Simulation summary

Q: What does TASK give for a Si vacancy with added 4 H near the interface of SiO2 on the polar faces of 4H-SiC (interface 1 (SiO2 on the silicon face, (0001), of 4H-SiC), 0.7 Å into the 4H-SiC) (remark: one site in one model; shallow levels aren't counted)?
A: The thermodynamically stable charge state over the entire 4H-SiC band gap is 0.00 e.